Simulation summary

SnSSe, two-dimensional structure, two monolayers in the same orientation, selenium above tin / PBEsol+D3 (remark: doubtful) / IP 6.30 eV
trigonal Li2CuHgSb2 (P3m1), 2/2 superlattice / PBE+D3(BJ) / V/N 20.5 Å³/atom
In2GaAlAs2P2 (Pmm2), 1 + 1 superlattice / LDA / avg. distance from P to its 4 NNs 2.452 Å
InGaSTe, two-dimensional structure / LDA (remark: doubtful) / electron affinity χ 4.09 eV